DFT results

At the HSE06 ΔSCF on r2SCAN+rVV10 geometries level, a surface O atom (bonded to H and Hf, and to Cu of the adsorbate; 0.1 Å above the adsorbate-free surface's top heavy atom) beside the adsorbed product of the step O-H* + Cu(hfac)(vtms) → O-Cu(vtms)* + Hhfac (vtms = vinyltrimethylsilane) on hydroxylated (1̄11) surface of monoclinic HfO₂ with 2.3 terminal and 2.3 bridging OH groups per nm² (coverage = 0.76/nm2) (remark: its lab check passed, but had no case like this; the product may have lower forms) shows an O 1s core-level binding energy (CLBE, from the surface's pre-adsorption vacuum level, aligned to one measured peak) of 536.51 eV and an O 1s binding energy shift relative to the substrate peak of 1.32 eV.